We ran r²SCAN on Y6PSe2S3 (C2/m) and found that its optical absorption per unit volume of a small spherical particle in water between 400 and 700 nm is 43 μm²/μm³ and its optical absorption per unit volume of a small spherical particle in water between 700 and 1350 nm is 6.8 μm²/μm³.
When Ba2Zn4Ga3Al (P-4m2) is calculated with r²SCAN, the optical absorption per unit volume of a small spherical particle in water between 400 and 700 nm is 15 μm²/μm³ and the optical absorption per unit volume of a small spherical particle in water between 700 and 1350 nm is 7.0 μm²/μm³.